First-principles data

- bare (0001) face of ruthenium, reaction [C9H15N2]* + Ru(EtCp)2 → EtCp* + [C9H15N2]Ru(EtCp)* (Ru(EtCp)2 = bis(ethylcyclopentadienyl)ruthenium) at a full inhibitor layer of 1,3-diisopropylimidazol-2-ylidene (bound by IiPr → C9H15N2* + ½ H2; 1.9 per nm²), 1.57 nm² cell, gas at 10 Pa: transition-state theory on optB88-vdW//r²SCAN+rVV10 (remark: not checked against measurements; from a constrained structure, not a true saddle; with estimated vibrations) log10[k(250 °C)/s⁻¹] for the adsorbed precursor state reacting -45.9